Computed values

According to LAK on r²SCAN geometries, an O atom (bonded to 2 In and 1 Ga at 1.84 to 2.16 Å) in a-InGaZnO4 (cooling rate 3 K/ps) (quenched, defect-free, sample ID 2) (remark: such values missed their lab check; a learned potential made the glass) has a NQCC C_Q for ¹⁷O of 4.46 MHz.